DFT results

According to LAK, orthorhombic Xe (xenon) (space group Fmmm) has a median optical transition energy of 10.60 eV.
At the PBEsol level, monoclinic scandium zirconium oxide (Sc4ZrO) (space group C2/c) shows a mean atomic volume of 19.1 Å³ per atom.
According to r2SCAN, trigonal HgCd5S4Te2 (space group P3m1) has an arithmetic mean of the Voigt and Reuss shear moduli of 14.79 GPa, an E_VRH of 40.49 GPa, a C11 of 72.60 GPa, a C12 of 43.23 GPa, a C13 of 37.90 GPa and a C33 of 80.49 GPa.
At the r2SCAN level, rhombohedral intermetallic Hf7Co6 (space group R-3m) shows an enthalpy of formation of -0.17 eV/atom.
At the mBEEF level, tetragonal calcium iridium arsenide (Ca2Ir3As4) (space group P4mm) shows an electronic DOS in a window of about ±0.2 eV centered on the Fermi energy of 0.344 states/eV per atom.
According to PBEsol+DMFT, 1T-NbSe2 (space group P-3m1) (-2.4% uniaxial strain along [1-100]) has a theoretical bandgap of 0.00 eV. As measured, unstrained NbSe2 (2H, P63/mmc) has a band gap of 0 eV (a metal, no gap).
At the BEEF-vdW level, cubic gallium bismuth nitride (Ga4Bi3N) (space group Pm-3m) shows an electronic DOS in a window of about ±0.2 eV centered on the Fermi energy of 0.759 states/eV per atom.
At the HSE06 level, monoclinic copper magnesium aluminum selenide (CuMgAlSe3) (space group Cm) shows a theoretical Eg (direct) of 1.947 eV.